Within DFT (r2SCAN), potassium aurate(III) (KAuO₂) in Pmmm (evaluated at temperature T = 300 K) is found to have a lattice component of thermal conductivity (κl) of 11 W/(m·K), a kL (no isotope scattering) of 11 W/(m·K), a lattice thermal conductivity at a crystallite size of 100 nm of 8.7 W/(m·K), a lattice thermal diffusivity (D_lat) of 5.1 mm²/s, a CV/V of 2.15 MJ/(m³ K) and a heat-capacity-weighted mean anharmonic linewidth relative to frequency (%) of 2.3.